## Sr-doped tetragonal HfO2 (P42/nmc, 6.25% cation substitution, 3.12% of O sites vacant for charge compensation) with dopants sequentially filling adjacent cation planes perpendicular to the b axis of the polar phase, Hf30Sr2O62 supercell, zero stress
r²SCAN+rVV10 results
remark: the tetragonal cell is distorted, and is tetragonal only on average
effective coordination number of Sr: 7.9
mean bond length at Sr sites: 2.520 Å
effective coordination number of Hf: 6.7
mean bond length at Hf sites: 2.136 Å
effective coordination number of O: 3.4
mean bond length at O sites: 2.141 Å